Q: What does r²SCAN give for a substitutional sulfur impurity at the phosphorus site (S_P) in gallium monophosphide (GaP) (defect charge of +1)?
A: The displacement of S from the lattice site is 0.00 Å.

Q: What does HSE06-D3(BJ)//r2SCAN+rVV10 with a ωB97M-V cluster correction give for the etch step (*GeF)(*Si)2SiF + HF(g) → (*GeF)(*Si)SiF2 + *SiH (HF breaking the Si-Si back bond) on (2×1)-reconstructed Si0.5Ge0.5(100) surface with each dimer atom terminated by one fluorine atom (Si site, nearest neighbors before the step: F 1.60 Å, Si 2.35 Å, Si 2.36 Å, Ge 2.47 Å, bond broken: 2.36 Å, cell area: 1.22 nm²) (remark: not checked against measurements; one random arrangement of the alloy)?
A: The adsorption energy before reaction (negative if bound) is -0.51 eV and the reaction energy (from the separated reactants to the product) is -0.92 eV.

Task: estimate the r2SCAN+rVV10 result for wurtzite AlN with Mg on 8.33% of the cation sites and Zr on 8.33% of the cation sites ((0001) film at -2% biaxial strain, one quasi-random Al40Mg4Zr4N48 cell) (remark: this method missed its lab check).
Answer: optical permittivity perpendicular to c 4.55 and optical permittivity along c 4.81

Q: What does rev-vdW-DF2 give for B in place of one Ni atom 0.3 Å below the Ni/Si-terminated NiSi(111) surface (axes b < a < c) (remark: this method missed its lab check on pure metals)?
A: The substitution energy (B taken from gaseous BH3 minus 3/2 H2, Ni returned to ferromagnetic solid Ni) is 0.96 eV and the segregation energy (from the like site 4.0 Å deep, negative if this site is favored) is -0.49 eV.

Task: estimate the rev-vdW-DF2 result for adsorbed CH3CH(CH3)OH on Al-terminated Al3Ti(110).
Answer: shortest bond from adsorbate O to surface Al 2.00 Å, C-C bond length within the adsorbate 1.51 Å and C-O bond length within the adsorbate 1.48 Å

Task: estimate the harmonic transition-state theory on RPBE//rev-vdW-DF2 result for SiBr2* dissociation to SiBr* and Br* on C54-phase TiSi2(131) with mixed Si/Ti termination (indexed with a < b < c) (remark: a lower minimum than the products' lies just after the saddle; no saddle, as the path falls straight to the products; a reactant or product has no intact minimum).
Answer: log10 of the backward rate constant in s⁻¹ (300 °C, per site at unit coverages) 13.1

Task: estimate the r2SCAN on r2SCAN+rVV10 geometries result for a surface Ga atom (bonded to 3 O, and to N of the adsorbate; 0.1 Å below the adsorbate-free surface's top heavy atom) beside the adsorbed product of the step SiMe3(NMe2) → SiMe3* + NMe2* on pristine (010) facet of β-phase Ga2O3 (adsorbed at a surface density of 0.73 × 10¹⁴ per cm²) (remark: the surface is metastable, as it has a lower form; the product may have lower forms).
Answer: Bader charge of Ga (ground state) 1.83 e and Bader charge of Ga (with the core hole, counting its charge) 2.19 e

Q: What does rev-vdW-DF2 give for the reaction MoCl* + H* → Mo* + HCl* on Mo(321) (remark: this method missed its lab check; probably too high; only an estimate, as no saddle converged; the top lies below the separated reactants or products)?
A: The activation barrier from the separately adsorbed reactants is 2.34 eV.